DFT results

KAg2Te2 (P21/m), (1 0 -2) surface plane; r²SCAN+rVV10; surface energy: 0.4 J/m^2
Al7Ti8SbN16 (P-1), (0 1 1) surface plane; r²SCAN; surface energy: 0.8 J/m^2
CaPt4Si2 (P42/mnm), (2 2 1) surface plane; r²SCAN; surface energy: 1.4 J/m^2
CuSbP2Te6 (R-3), (10-17) surface plane; r²SCAN+rVV10; surface energy: 0.3 J/m^2
EuZnSn3 (I4mm), (1 1 2) surface plane; r²SCAN+rVV10; surface energy: 0.6 J/m^2
HgO2 (C2/m), (1 1 -1) surface plane; r²SCAN; surface energy: 0.2 J/m^2
Ba2MgUO6 (Fm-3m), (1 1 0) surface plane; r²SCAN (remark: may be polar); surface energy: 2.6 J/m^2
MgPt3 (Pm-3m), (1 1 0) surface plane; GGA-PBEsol; surface energy: 2.0 J/m^2
ScInS3 (C2/m), (2 0 1) surface plane; r²SCAN+rVV10 (remark: perhaps lowered by a distortion); surface energy: 0.6 J/m^2
La5Au2As (Pbam), (1 0 0) surface plane; r²SCAN+rVV10; surface energy: 0.8 J/m^2
Hf5Sn3B (P63/mcm), (10-10) surface plane; r²SCAN; surface energy: 1.4 J/m^2
HgZn3S4 (Pmn21), (1 1 0) surface plane; r²SCAN+rVV10; surface energy: 0.5 J/m^2
Cu2AlBS4 (I-4), (110) surface; r²SCAN; surface energy: 1.1 J/m^2
A15 Nb3Pt (Pm-3n), (321) surface; GGA-PBEsol; surface energy: 2.7 J/m^2
Cu2MgGeTe4 (I-42m), (110) surface; r²SCAN (remark: may be polar); surface energy: 0.4 J/m^2
Rb2GeSe3 (C2/m), (1 1 -1) surface plane; r²SCAN+rVV10; surface energy: 0.2 J/m^2
Sc4SiS2 (Cmcm), (1 3 1) surface plane; r²SCAN+rVV10; surface energy: 1.3 J/m^2
Cu2CdSiTe2Se2 (Fmm2), (0 0 1) surface plane; r²SCAN+rVV10 (remark: may be polar); surface energy: 1.0 J/m^2
ZrVMo (Imma), (1 0 3) surface plane; r²SCAN; surface energy: 2.4 J/m^2
MnCo7Pd24 (Pm-3m), (1 1 1) surface plane; r²SCAN; surface energy: 1.5 J/m^2
Hf4GeC2 (Cmcm), (1 3 0) surface plane; r²SCAN+rVV10; surface energy: 2.1 J/m^2
TiSnO4 (P-421m), (1 1 0) surface plane; r²SCAN+rVV10; surface energy: 1.1 J/m^2
Mg7NiTa16O48 (Fmmm), (010) surface; r²SCAN; surface energy: 1.3 J/m^2
GdIr3B2 (P6/mmm), (11-21) surface plane; r²SCAN; surface energy: 2.0 J/m^2
Sc2Mg2Ni (I4/mmm), (0 0 1) surface plane, NSP calculation; r²SCAN; surface energy: 0.8 J/m^2
CuBe2GaTe4 (I-4), (102) surface; r²SCAN; surface energy: 0.4 J/m^2
Co12Pt17 (I-43m), (100) surface; r²SCAN; surface energy: 1.9 J/m^2
Fe8Zn (I4/mmm), (2 1 0) surface plane; r²SCAN; surface energy: 2.4 J/m^2
CuC6O4N6H4 (P21/c), (0 0 1) surface plane; r²SCAN+rVV10; surface energy: 0.3 J/m^2
RuB2 (Pmmn), (110) surface; RPBE; surface energy: 1.9 J/m^2
LaTa2Ir2 (I4/mmm), (105) surface; r²SCAN; surface energy: 1.9 J/m^2
δ′-NbN (P63/mmc), (20-23) surface; r²SCAN; surface energy: 2.7 J/m^2